{"formula": "4H-silicon carbide", "sg": "P6₃mc", "case": "As-Si pair (As_Si–Si_C), 4H polytype, charge 0, spin 1/2, on the hexagonal site of C and the quasi-cubic site of Si, about Cs symmetry, nucleus: C with 3 Si at 1.87 Å and 1 As at 1.98 Å, 1.98 Å from the atom with the most spin", "xc": "HSE06", "remark": "this charge is never the stable one", "isotropic ¹³C hyperfine coupling a [MHz]": 98.4, "axial ¹³C hyperfine coupling b (A∥ = a + 2b) [MHz]": 10.0, "net spin on the atom (in its Voronoi cell) [electrons]": 0.121, "net s spin on the atom (in its PAW sphere) [electrons]": 0.015, "net p spin on the atom (in its PAW sphere) [electrons]": 0.056}